{"formula": "monoclinic KLaRbSbSe4", "sg": "P2/m", "xc": "PET-OMat-S (machine-learned potential)", "enthalpy of formation [eV atom⁻¹]": -1.24}
{"formula": "hexagonal GeTi2", "sg": "P-62m", "xc": "DFT-r2SCAN", "enthalpy of formation [eV atom⁻¹]": -0.68}